Calculated properties

crystal	case	theory	remark	result
C2H5(a) → CH3CH(a) + H(a) on the Ru(10-11) facet	-	RPBE//rev-vdW-DF2	not checked against measurements	reaction energy (each species adsorbed separately) -0.50 eV
aqueous conversion of [In(NH3)(OH)(H2O)4]²⁺ (octahedral, singlet) to [In(NH3)(OH)(H2O)3]²⁺ (trigonal bipyramidal, singlet)	reaction balanced with liquid water	LC-ωPBE-D3(BJ)/SMD//B3LYP-D4 with no outer waters	not checked against measurements	standard Gibbs energy change at 25 °C 17.8 kJ/mol